Compound; Space group; System; Method; Quadrupole coupling eQVzz/h of ²⁷Al [MHz]; Field-gradient asymmetry η; Net spin on the atom (in its Voronoi cell) [electrons]; Net s spin on the atom (in its PAW sphere) [electrons]; Net p spin on the atom (in its PAW sphere) [electrons]; Net d spin on the atom (in its PAW sphere) [electrons]
wurtzite aluminum nitride; -; Hf substitutional on Al paired with a Mg substitutional on Al, charge -1, spin 1/2, about Cs symmetry, nucleus: Al with 4 N at 1.87 to 1.91 Å, 3.25 Å from the atom with the most spin; HSE06; 3.30; 0.24; 0.011; 0.004; 0.004; 0.001
alpha-alumina; R3̄c; Tc substitutional on Al, charge +1, spin 3/2, about C3 symmetry, nucleus: Al with 6 O at 1.85 to 1.97 Å, 3.3 Å from the atom with the most spin, mean of 3 alike; HSE06; 1.54; 0.46; 0.004; 0.001; 0.002; 0.001